## Al1 Mo2 W1 [P4₂/mmc], Re-on-W substitution, on 1 of 8 sublattice sites
r²SCAN-L results
density of states within about 0.4 eV of the Fermi energy: 0.451 states/eV per atom

## Co2 Fe4 Ni5 Pt5 [Amm2], Ga-on-Pt substitution (next to 2 Co, 4 Fe, 2 Ni and 4 Pt), on 1 of 10 sublattice sites
r²SCAN+rVV10 results
density of states within about 0.4 eV of the Fermi energy: 0.557 states/eV per atom
spin polarisation of the electronic states near the Fermi level: -46.79 %
total magnetization of the cell: 43.13 Bohr magnetons
maximum site-projected spin moment: 3.337 Bohr magnetons

## D019 WIr₃, Sb-on-W substitution, 16.7% Sb-doped
HSE06 results
density of states within about 0.4 eV of the Fermi energy: 0.413 states/eV per atom

## Ga3 Ru8 Si1 V4 [Pmmm]
PBEsol results
density of states within about 0.4 eV of the Fermi energy: 0.560 states/eV per atom
ΔE_mix vs. P42/mmc VRu₂Ga and P42/mmc VRu₂Si: -1.031 meV/atom

## Mg7CuPb4 [Fd-3m], far pair
HSE06 results
density of states within about 0.4 eV of the Fermi energy: 0.172 states/eV per atom

## NbW3Se8 [Imm2], Sb substituting for W (site 1 of 2), 1 in 6
rVV10 results
density of states within about 0.4 eV of the Fermi energy: 0.273 states/eV per atom

## Co4 Ge2 Si2 Ta3 [Immm]
HSE12s results
density of states within about 0.4 eV of the Fermi energy: 0.313 states/eV per atom

## B2 Ni5 Y1 [Immm], Hf-on-Y substitution, on 1 of 4 sublattice sites
PBEsol results
density of states within about 0.4 eV of the Fermi energy: 0.530 states/eV per atom

## Ge2 Sn1 [Cmcm]
LDA results
density of states within about 0.4 eV of the Fermi energy: 0.205 states/eV per atom

## Pt6Ni5P [Immm], Pd substituting for Ni (site 3 of 3), 10% Pd
PBEsol results
density of states within about 0.4 eV of the Fermi energy: 1.286 states/eV per atom
spin polarisation of the electronic states near the Fermi level: -37.22 %
total magnetization of the cell: 7.488 Bohr magnetons
maximum site-projected spin moment: 0.712 Bohr magnetons

## Ge2 Si5 Sn5 [Pm], Ga-on-Sn substitution (next to 1 Ge and 3 Sn), on 1 of 10 sublattice sites
HSE06 results
density of states within about 0.4 eV of the Fermi energy: 0.091 states/eV per atom

## Co3 Mn5 [Cmmm], neutral Mn antisite on the Co site (next to 2 Co and 10 Mn), simulation box of 32 atoms
r²SCAN results
remark: doubtful
density of states within about 0.4 eV of the Fermi energy: 0.954 states/eV per atom
spin polarisation of the electronic states near the Fermi level: 15.30 %
total magnetization of the cell: 14.37 Bohr magnetons
maximum site-projected spin moment: 2.861 Bohr magnetons

## Fe1 Mn3 Nb4 [Pmmm], neutral Mn-site vacancy (site 1 of 2), simulation box of 32 atoms
r²SCAN results
density of states within about 0.4 eV of the Fermi energy: 0.583 states/eV per atom
spin polarisation of the electronic states near the Fermi level: 22.08 %
total magnetization of the cell: 4.123 Bohr magnetons
maximum site-projected spin moment: 1.867 Bohr magnetons

## VIr8Ni2 [P-1], Cu substituting for Ir (site 4 of 4), 1 in 24
r²SCAN results
density of states within about 0.4 eV of the Fermi energy: 0.942 states/eV per atom

## HfZr3Se6Te2 [P3m1], Bi substituting for Se (site 2 of 6), 1 in 18
optB88-vdW results
density of states within about 0.4 eV of the Fermi energy: 0.286 states/eV per atom

## Ir4 Mg3 Ta1 [P4/mmm]
LDA results
density of states within about 0.4 eV of the Fermi energy: 0.254 states/eV per atom

## Ca3Ni7Si2 [R-3m]
TM results
density of states within about 0.4 eV of the Fermi energy: 0.564 states/eV per atom

## Ta2CN [P-3m1], neutral C vacancy, 32-atom cell
vdW-DF3-opt2 results
density of states within about 0.4 eV of the Fermi energy: 0.437 states/eV per atom

## TiMoS2Se2 [Pm], neutral S vacancy (site 2 of 4), 24-atom cell
GFN1-xTB (tight binding) results
density of states within about 0.4 eV of the Fermi energy: 0.579 states/eV per atom

## LiCu2AgO4 [Pmm2]
optB88-vdW+U results
density of states within about 0.4 eV of the Fermi energy: 0.410 states/eV per atom

## B3 Ti2 [C2/c], C-on-B substitution (site 3 of 3), on 1 of 30 sublattice sites
PBEsol results
density of states within about 0.4 eV of the Fermi energy: 0.327 states/eV per atom

## Ge5 La8 Sn1 [I4̄], Si-on-Ge substitution (site 1 of 2), on 1 of 10 sublattice sites
PBEsol results
density of states within about 0.4 eV of the Fermi energy: 0.627 states/eV per atom

## C15 ScAl₂
AM05 results
density of states within about 0.4 eV of the Fermi energy: 0.553 states/eV per atom

## BaAg2GaSn [P4/nmm], Mg substituting for Sn, 12.5% Mg
r²SCAN results
density of states within about 0.4 eV of the Fermi energy: 0.469 states/eV per atom

## Ag1 Au5 Sb1 [P4/mmm], neutral Ag-site vacancy, simulation box of 28 atoms
r²SCAN results
density of states within about 0.4 eV of the Fermi energy: 0.356 states/eV per atom

## Ag2 Ba2 Ni1 O2 Se2 [I4/mmm]
PBEsol results
density of states within about 0.4 eV of the Fermi energy: 0.539 states/eV per atom
spin polarisation of the electronic states near the Fermi level: -45.12 %
maximum site-projected spin moment: 0.883 Bohr magnetons

## HfCo2Ga [Fm-3m], neutral Hf vacancy, 32-atom cell
PBEsol results
remark: doubtful
density of states within about 0.4 eV of the Fermi energy: 0.700 states/eV per atom
spin polarisation of the electronic states near the Fermi level: 14.75 %
total magnetization of the cell: 3.486 Bohr magnetons
maximum site-projected spin moment: 0.284 Bohr magnetons

## Ti3HfCN3 [Pm-3m], Sn substituting for Hf, 1 in 4
mBEEF results
density of states within about 0.4 eV of the Fermi energy: 0.380 states/eV per atom

## Se7 Ta2 Te1 W2 [Pm]
r²SCAN results
density of states within about 0.4 eV of the Fermi energy: 0.421 states/eV per atom

## B4 Mn1 Ta1 [P6/mmm], neutral B-site vacancy, simulation box of 48 atoms
r²SCAN+rVV10 results
density of states within about 0.4 eV of the Fermi energy: 0.248 states/eV per atom
spin polarisation of the electronic states near the Fermi level: 4.66 %
maximum site-projected spin moment: 3.011 Bohr magnetons

## CaLa2CoO6 [R-3], Zr substituting for La, 1 in 8
r²SCAN results
density of states within about 0.4 eV of the Fermi energy: 0.227 states/eV per atom
spin polarisation of the electronic states near the Fermi level: -35.96 %
total magnetization of the cell: 2.997 Bohr magnetons
maximum site-projected spin moment: 0.863 Bohr magnetons

## C2 Hf2 N5 Ti5 [P1̄], S-on-N substitution (next to 6 Ti), on 1 of 10 sublattice sites
r²SCAN-L results
density of states within about 0.4 eV of the Fermi energy: 0.355 states/eV per atom